Computed values

Calculations on a Ga atom (bonded to 4 O; 3.75 Å from the defect) at interstitial H (charge -1; as H on metal; nearest metals In at 1.7 Å, In at 3.0 Å, Ga at 3.1 Å, Ga at 3.3 Å and Ga at 3.6 Å) in amorphous In-Ga-Zn oxide (In:Ga:Zn = 2:3:1) with r2SCAN meta-GGA (remark: not checked against measurements; a learned potential made the glass; usually not the lowest form at this charge; without the cell's charged background, about 0.2 eV higher per unit of positive charge; with the core hole its sign may differ) yield an initial-state Ga 1s binding-energy shift (relative to its element's mean in the defect-free film) of 0.47 eV and an initial-state Ga 1s binding-energy shift (relative to the same atom without the defect) of 0.03 eV.
With r2SCAN meta-GGA, we obtain for a Ga atom (bonded to 5 O; 3.87 Å from the defect) at an O vacancy with one H 3.5 Å away (charge -1; as H on metal; the missing O was bonded to 2 Ga and 1 Zn; the metals nearest to the vacant site are Ga at 1.3 Å, Ga at 1.8 Å, Zn at 2.1 Å, Ga at 3.2 Å and Ga at 3.5 Å) in amorphous ternary oxide containing gallium and zinc in a mole ratio of 2 to 1 (remark: not checked against measurements; a learned potential made the glass; metals trap two of the electrons; without the cell's charged background, about 0.2 eV higher per unit of positive charge; with the core hole its sign may differ) an initial-state Ga 1s binding-energy shift (relative to its element's mean in the defect-free film) of -0.07 eV and an initial-state Ga 1s binding-energy shift (relative to the same atom without the defect) of -0.04 eV.
With r2SCAN meta-GGA, we obtain for a Ga atom (bonded to 5 O; 2.86 Å from the defect) at an O vacancy holding two H (charge 0; as two H on metals; the missing O was bonded to 1 In, 1 Ga and 1 Zn; nearest metals Zn at 2.1 Å, Ga at 2.2 Å, In at 2.6 Å, Ga at 2.8 Å and Zn at 3.1 Å) in amorphous phase of In-Ga-Zn-O with 1:4:1 cation stoichiometry (remark: not checked against measurements; a learned potential made the glass; with the core hole its sign may differ) an initial-state Ga 1s binding-energy shift (relative to its element's mean in the defect-free film) of 0.13 eV and an initial-state Ga 1s binding-energy shift (relative to the same atom without the defect) of 0.20 eV.
With r2SCAN meta-GGA, we obtain for a Ga atom (bonded to 4 O; 3.66 Å from the defect) at an O vacancy (charge +2; the missing O was bonded to 2 Ga; nearest metals Ga at 2.5 Å, Ga at 2.9 Å, Ga at 3.2 Å, Ga at 3.4 Å and Ga at 3.6 Å) in amorphous Ga2O3 (remark: not checked against measurements; a learned potential made the glass; includes a lasting rearrangement of the glass; without the cell's charged background, about 0.2 eV higher per unit of positive charge; with the core hole its sign may differ) an initial-state Ga 1s binding-energy shift (relative to its element's mean in the defect-free film) of 0.16 eV and an initial-state Ga 1s binding-energy shift (relative to the same atom without the defect) of 0.17 eV.
With r2SCAN meta-GGA, we obtain for a Ga atom (bonded to 4 O; 2.31 Å from the defect) at interstitial H (charge +1; as a hydroxyl; nearest metals Ga at 2.3 Å, Ga at 2.5 Å, Zn at 2.6 Å, Ga at 2.6 Å and Zn at 3.1 Å) in amorphous ternary oxide containing gallium and zinc in a mole ratio of 5 to 1 (remark: not checked against measurements; a learned potential made the glass; without the cell's charged background, about 0.2 eV higher per unit of positive charge; with the core hole its sign may differ) an initial-state Ga 1s binding-energy shift (relative to its element's mean in the defect-free film) of 0.18 eV and an initial-state Ga 1s binding-energy shift (relative to the same atom without the defect) of 0.19 eV.
With r2SCAN meta-GGA, we obtain for a Ga atom (bonded to 4 O; 3.10 Å from the defect) at an O vacancy with one H 4.1 Å away (charge -1; as H on metal; the missing O was bonded to 1 In and 2 Ga; the metals nearest to the vacant site are In at 1.6 Å, In at 1.6 Å, In at 2.9 Å, In at 3.2 Å and Ga at 3.5 Å) in amorphous ternary oxide containing indium and gallium in a mole ratio of 2 to 1 (remark: not checked against measurements; a learned potential made the glass; metals trap two of the electrons, and in HSE06 such forms are almost never as stable as charge +1; without the cell's charged background, about 0.2 eV higher per unit of positive charge; with the core hole its sign may differ) an initial-state Ga 1s binding-energy shift (relative to its element's mean in the defect-free film) of 0.08 eV and an initial-state Ga 1s binding-energy shift (relative to the same atom without the defect) of -0.29 eV.
Calculations on a Ga atom (with a share of the trapped electrons; neighbours O at 1.89, 1.94 and 1.95 Å; nearest metal In at 2.81 Å; 1.81 Å from the defect) at an O vacancy with one H 3.9 Å away (charge -1; as H on metal; the missing O was bonded to 1 In, 2 Ga and 1 Zn; the metals nearest to the vacant site are Ga at 1.8 Å, In at 2.0 Å, In at 2.2 Å, Zn at 2.5 Å and In at 3.2 Å) in amorphous phase of In-Ga-Zn-O with 1:2:1 cation stoichiometry with r2SCAN meta-GGA (remark: not checked against measurements; a learned potential made the glass; the structure isn't a minimum in HSE06; metals trap two of the electrons, and in HSE06 such forms are almost never as stable as charge +1; without the cell's charged background, about 0.2 eV higher per unit of positive charge; with the core hole its sign may differ) yield an initial-state Ga 1s binding-energy shift (relative to its element's mean in the defect-free film) of -0.16 eV and an initial-state Ga 1s binding-energy shift (relative to the same atom without the defect) of -0.47 eV.
Calculations on a Ga atom (bonded to 5 O; 3.75 Å from the defect) at interstitial H (charge -1; as H on metal; nearest metals Ga at 1.5 Å, In at 2.3 Å, Ga at 3.4 Å, Ga at 3.7 Å and Zn at 3.8 Å) in amorphous In-Ga-Zn oxide (In:Ga:Zn = 3:2:1) with r2SCAN meta-GGA (remark: not checked against measurements; a learned potential made the glass; usually not the lowest form at this charge; includes a lasting rearrangement of the glass; without the cell's charged background, about 0.2 eV higher per unit of positive charge; with the core hole its sign may differ) yield an initial-state Ga 1s binding-energy shift (relative to its element's mean in the defect-free film) of 0.25 eV and an initial-state Ga 1s binding-energy shift (relative to the same atom without the defect) of 0.06 eV.
With r2SCAN meta-GGA, we obtain for a Ga atom (bonded to 4 O; 3.90 Å from the defect) at an O vacancy with one H 2.7 Å away (charge -1; as H on metal; the missing O was bonded to 1 In and 2 Zn; the metals nearest to the vacant site are Zn at 1.2 Å, Zn at 1.8 Å, In at 2.3 Å, Ga at 2.9 Å and Ga at 2.9 Å) in amorphous InGaZnO4 (a-InGaZnO4) (remark: not checked against measurements; a learned potential made the glass; metals trap two of the electrons, and in HSE06 such forms are almost never as stable as charge +1; without the cell's charged background, about 0.2 eV higher per unit of positive charge; with the core hole its sign may differ) an initial-state Ga 1s binding-energy shift (relative to its element's mean in the defect-free film) of 0.38 eV and an initial-state Ga 1s binding-energy shift (relative to the same atom without the defect) of 0.00 eV.
With r2SCAN meta-GGA, we obtain for a Ga atom (bonded to 5 O; to 4 O without the defect; 3.67 Å from the defect) at an O vacancy holding one H (charge +1; as H on metal; the missing O was bonded to 1 In and 2 Ga; nearest metals Ga at 1.8 Å, In at 2.3 Å, Ga at 3.0 Å, Ga at 3.6 Å and Ga at 3.7 Å) in amorphous ternary oxide containing indium and gallium in a mole ratio of 1 to 5 (remark: not checked against measurements; a learned potential made the glass; includes a lasting rearrangement of the glass; without the cell's charged background, about 0.2 eV higher per unit of positive charge; with the core hole its sign may differ) an initial-state Ga 1s binding-energy shift (relative to its element's mean in the defect-free film) of -0.52 eV and an initial-state Ga 1s binding-energy shift (relative to the same atom without the defect) of -0.34 eV.
With r2SCAN meta-GGA, we obtain for a Ga atom (bonded to 5 O; 3.74 Å from the defect) at an O vacancy holding two H (charge +2; as one H on metal and a hydroxyl; the missing O was bonded to 2 Ga and 1 Zn; nearest metals Ga at 1.8 Å, Ga at 1.9 Å, Zn at 2.6 Å, Zn at 3.2 Å and Ga at 3.4 Å) in amorphous phase of In-Ga-Zn-O with 1:3:6 cation stoichiometry (remark: not checked against measurements; a learned potential made the glass; without the cell's charged background, about 0.2 eV higher per unit of positive charge; with the core hole its sign may differ) an initial-state Ga 1s binding-energy shift (relative to its element's mean in the defect-free film) of -0.11 eV and an initial-state Ga 1s binding-energy shift (relative to the same atom without the defect) of -0.03 eV.
Calculations on a Ga atom (bonded to 4 O; 1.98 Å from the defect) at an O vacancy (charge 0; the missing O was bonded to 2 Ga and 1 Zn; nearest metals Ga at 1.4 Å, Zn at 1.9 Å, Ga at 2.0 Å, Ga at 3.3 Å and Ga at 3.4 Å) in amorphous Ga-Zn oxide (Ga:Zn = 1:1) with r2SCAN meta-GGA (remark: not checked against measurements; a learned potential made the glass; with the core hole its sign may differ) yield an initial-state Ga 1s binding-energy shift (relative to its element's mean in the defect-free film) of 0.24 eV and an initial-state Ga 1s binding-energy shift (relative to the same atom without the defect) of 0.17 eV.
With r2SCAN meta-GGA, we obtain for a Ga atom (bonded to 4 O; 3.92 Å from the defect) at an O vacancy (charge 0; the missing O was bonded to 3 Ga; nearest metals Ga at 1.6 Å, Ga at 1.7 Å, Ga at 2.3 Å, Ga at 2.9 Å and Ga at 3.1 Å) in amorphous ternary oxide containing indium and gallium in a mole ratio of 1 to 2 (remark: not checked against measurements; a learned potential made the glass; with the core hole its sign may differ) an initial-state Ga 1s binding-energy shift (relative to its element's mean in the defect-free film) of 0.08 eV and an initial-state Ga 1s binding-energy shift (relative to the same atom without the defect) of -0.07 eV.
With r2SCAN meta-GGA, we obtain for a Ga atom (bonded to 4 O; 3.64 Å from the defect) at an O vacancy holding one H (charge +1; as H on metal; the missing O was bonded to 1 In and 2 Ga; nearest metals Ga at 1.9 Å, In at 2.2 Å, Ga at 2.4 Å, Ga at 2.9 Å and Ga at 3.5 Å) in amorphous ternary oxide containing indium and gallium in a mole ratio of 1 to 1 (remark: not checked against measurements; a learned potential made the glass; without the cell's charged background, about 0.2 eV higher per unit of positive charge; with the core hole its sign may differ) an initial-state Ga 1s binding-energy shift (relative to its element's mean in the defect-free film) of -0.43 eV and an initial-state Ga 1s binding-energy shift (relative to the same atom without the defect) of 0.06 eV.
Calculations on a Ga atom (bonded to 5 O; to 6 O without the defect; 2.24 Å from the defect) at an O vacancy holding two H (charge +2; as one H on metal and a hydroxyl; the missing O was bonded to 1 In and 2 Ga; nearest metals Ga at 1.9 Å, Ga at 2.2 Å, In at 2.8 Å, In at 3.4 Å and In at 3.5 Å) in amorphous phase of In-Ga-Zn-O with 3:1:1 cation stoichiometry with r2SCAN meta-GGA (remark: not checked against measurements; a learned potential made the glass; without the cell's charged background, about 0.2 eV higher per unit of positive charge; with the core hole its sign may differ) yield an initial-state Ga 1s binding-energy shift (relative to its element's mean in the defect-free film) of 0.10 eV and an initial-state Ga 1s binding-energy shift (relative to the same atom without the defect) of 0.42 eV.
With r2SCAN meta-GGA, we obtain for a Ga atom (neighbours O at 1.80, 1.83, 1.86 and 1.87 Å; nearest metal Zn at 3.13 Å; 2.27 Å from the defect) at interstitial H (charge +1; as a hydroxyl; nearest metals Ga at 2.3 Å, In at 2.6 Å, In at 2.8 Å, Ga at 3.1 Å and In at 3.2 Å) in amorphous In-Ga-Zn oxide (In:Ga:Zn = 2:1:1) (remark: not checked against measurements; a learned potential made the glass; includes a lasting rearrangement of the glass; without the cell's charged background, about 0.2 eV higher per unit of positive charge; with the core hole its sign may differ) an initial-state Ga 1s binding-energy shift (relative to its element's mean in the defect-free film) of -0.10 eV and an initial-state Ga 1s binding-energy shift (relative to the same atom without the defect) of 0.36 eV.